Ni5Sb5Ti4 in I-4 was studied in DFT-PBE, where its volume equals 18 Å³ per atom.

thallium bromide in P-6m2 was studied in DFT-PBE, where its net moment equals 0.0 μB per atom.

Within DFT-r2SCAN, Al2GaIn3O9 in Cm is found to have a bulk modulus of 203 GPa.

Cu3NaO12V4 in Im-3 was studied in DFT-r2SCAN, where its largest atomic moment equals 0.50 μB, its magnetisation equals 0.00 T and its size of the spin polarisation at Fermi level equals 100 %.

Within DFT-PBE, LuOBr in R-3m is found to have a net moment of 0.0 μB per atom.

Cs4FSb in I41/a (spin-restricted) was studied in DFT-PBE, where its density equals 3.37 g/cm³, its cohesive energy equals 2.20 eV/atom and its states at Fermi level equals 0.06 per eV per atom.

Ba4Mn3O12Si in R-3m was studied in DFT-r2SCAN, where its energy of formation equals -2.7 eV per atom.

Within DFT-PBE, Pb3IF5 in P4/n is found to have a net moment of 0.0 μB per atom.

Within DFT-HSE06, LiO4Pd2Rb3 in P2/m is found to have a calculated least direct gap of 2.60 eV.

Within DFT-HSE06, Rb2CuAuF8 in Fmmm is found to have a calculated band gap of 3.4 eV.

barium hexafluoroiridate(IV) in R-3m was studied in DFT-PBE, where its density equals 5.95 g/cm³, its energy above competing phases equals -116 meV/atom, its cohesive energy equals 4.47 eV/atom and its states at Fermi level equals 0.86 per eV per atom.

Within r²SCAN+U, BO4V in I-4 (spin-restricted) is found to have a density of 2.50 g/cm³.

rubidium cadmium bromide in Pm-3m was studied in r²SCAN+rVV10, where its net moment equals 0.0 μB per atom.

rhombohedral chromium(III) sulfide was studied in DFT-r2SCAN, where its energy of formation equals -1.0 eV per atom. When Cr2S3 (phase not stated) is measured, the formation enthalpy is -0.954 eV/atom (298 K).

Within DFT-r2SCAN, O46Sm30 in C2/m is found to have an energy of formation of -3.7 eV per atom.

CsHoS2 in R-3m was studied in DFT-HSE06 (remark: 4f levels left out), where its calculated band gap equals 3.0 eV.